Hf2Ge (I4/mcm) by PBEsol -> formation energy per atom -0.72 eV per atom
Al3Ni2 (Immm) by BEEF-vdW -> formation energy per atom -0.37 eV per atom [measured: Al3Ni2 (δ, P-3m1): formation enthalpy = -283 kJ/mol (298 K)]
orthorhombic TaNbNi (No. 69) by SevenNet-l3i5 (machine-learned potential) -> formation energy per atom -0.23 eV per atom
trigonal Cd2MnI6 (No. 162) by LDA -> formation energy per atom -0.87 eV per atom
monoclinic Ga2SbTe3Se (No. 8) by HSE06 -> formation energy per atom -0.25 eV per atom
rhombohedral CaMgSe2 (No. 166) by r2SCAN -> formation energy per atom -1.87 eV per atom
tetragonal MgAg2SiS4 (No. 121) by PBEsol -> formation energy per atom -0.65 eV per atom
cubic Y3InN (No. 221) by AM05 -> formation energy per atom -1.17 eV per atom